Task: estimate the LAK on r2SCAN geometries result for an H atom (neighbours Zn at 1.83 Å (which has 4 O); nearest O at 2.16 and 2.39 Å) with the most spin in its sphere at interstitial H (charge 0; as H on metal; nearest metals Zn at 1.8 Å, Ga at 2.2 Å, Zn at 2.4 Å, Zn at 2.6 Å and Ga at 2.7 Å) in amorphous phase of InGaZnO4 (3 K/ps quench) (remark: a learned potential made the glass; this form is never the stable one in HSE06).
Answer: s contribution to the local spin moment in the PAW sphere 0.256 electrons